First-principles data

Formula, Space group, Case, Method, Remark, Result
orthorhombic Ba2AuSe, "Cmcm, #63", -, r²SCAN, -, N(E) within ~0.4 eV of EF 0.576 states/eV per atom
wolframite-type zinc molybdate, -, "point defect Br_O (2-fold site), substitution level 1/16", PBEsol, -, total spin moment ms of the cell 1 μ_B
hexagonal BaNi4Ga6, "P-6m2, #187", -, TASK, -, N(E) within ~0.4 eV of EF 0.366 states/eV per atom
trigonal TiMn2O6, "P-31m, #162", -, PBEsol, not the ground state; doubtful, CBM effective mass 2.63 m0
hexagonal PdAg3, "P63/mmc, #194", "neutral point defect Va_Pd, periodic cell with 24 atoms", HISS, -, N(E) within ~0.4 eV of EF 0.206 states/eV per atom
MoN2, P-6m2, "(11-20) surface, 14.4 Å film", PBEsol, -, vacuum work function 3.40 eV
rhombohedral AuIn2Sn2Sb(10-10) surface, "R-3m, #166", 9.2 Å thick layer, r²SCAN, -, surface energy 0.31 J m⁻²
trigonal Au3Ag7Sn, "P3m1, #156", "neutral point defect Va_Ag (next to 7 Ag, 2 Au and 2 Sn), periodic cell with 33 atoms", HSE12, -, N(E) within ~0.4 eV of EF 0.226 states/eV per atom
vacancy-ordered double perovskite cesium tellurium bromide, "Fm-3m, #225", "point defect I_Br, substitution level 1/24", r²SCAN, -, substitution energy E_sub 0.45 eV
monoclinic W2As3, "C2/m, #12", "point defect Co_W (6-fold site), substitution level 1/12", HSE06, -, N(E) within ~0.4 eV of EF 0.252 states/eV per atom
tetragonal In2GeTe(110) surface, "I-42d, #122", 9.0 Å thick layer, LDA, -, ionisation energy 4.71 eV
hexagonal Zr6GeSb2(10-10) surface, "P-62m, #189", 6.5 Å thick layer, PBEsol, -, surface energy 1.67 J m⁻²